Calculated properties

[DFT-r2SCAN] intermetallic Fe5ZnGa2 (I4/mmm): magnetisation = 1.46 T, spin polarisation at Fermi level = -18 %
[DFT-r2SCAN] silver chromium sulfide Ag3CrS4 (I-42m): magnetisation = 0.067 T, spin polarisation at Fermi level = 95 %